Calculated properties

With TM, we obtain for BaSrCeFeO6 in F-43m a density of states within about 0.2 eV of the Fermi level of 0.503 states/eV per atom, a spin polarisation near the Fermi level of -100 % and a largest spin moment on one atom of 1.735 μB. Calculations on Sn2MoSe2Te4 in P3m1, #156 with r²SCAN yield a density of states within about 0.2 eV of the Fermi level of 0.455 states/eV per atom. Calculations on TaCu in P4/nmm with LDA yield a density of states within about 0.2 eV of the Fermi level of 0.770 states/eV per atom and a mean Fermi velocity of 4.515 10⁵ m/s. Calculations on an isolated sheet of SnMoTe4 with rSCAN yield a density of states within about 0.2 eV of the Fermi level of 0.642 states/eV per atom.